Simulation summary

Calculations on Ti6ZnAs2 (space group No. 189) with DFT-r2SCAN yield an average DOS within approximately ±0.2 eV of the Fermi level of 0.668 states/eV per atom. Calculations on the neutral Va(V) defect in V2Mo7 (space group No. 164) (36-atom cell, Mo-rich) with DFT-PBEsol yield an E_f of 3.36 eV. With DFT-PBEsol, we obtain for N substituting for O (site 2 of 2) in Gd3YO6 (space group R-3) (8.33% N) a total spin magnetic moment of the cell of 43 μ_B and a largest local magnetic moment (spin contribution) of 6.863 μ_B. Calculations on Pd-site vanadium in L12 PdCu3 (1 in 8) with LDA (VWN) yield an average DOS within approximately ±0.4 eV of the Fermi level of 0.481 states/eV per atom, a spin polarization P close to the Fermi level of 13.90 %, a total spin magnetic moment of the cell of 2.407 μ_B and a largest local magnetic moment (spin contribution) of 1.615 μ_B. With PET-OMat-S (machine-learned potential), we obtain for FeCoGe4 (space group Cmmm) an average volume per atom of 17.0 Å^3/atom. With DFT-PBEsol, we obtain for the neutral Va(Ti) defect (site 2 of 4) in Ti4V2C3N3 (space group No. 99) (48-atom cell) an average DOS within approximately ±0.4 eV of the Fermi level of 0.404 states/eV per atom. Calculations on the (010) surface plane of RbAgH2Br4 (space group No. 23) (4.0 Å film) with TASK yield an E_vac − E_VBM of 6.15 eV. With DFT-r2SCAN, we obtain for TiPt3Si3Ge (space group No. 6) an average DOS within approximately ±0.4 eV of the Fermi level of 0.459 states/eV per atom.